Computed values

Task: estimate the CAM-B3LYP result for a Zn-for-Al substitution in strontium thioaluminate (SrAl<sub>2</sub>S<sub>4</sub>) (Cccm) (sublattice concentration 1/12).
Answer: calculated largest energy gap near the Fermi level 4.636 eV, net spin magnetization integrated over the cell 1 Bohr magnetons and highest spin moment of any atom 0.296 Bohr magnetons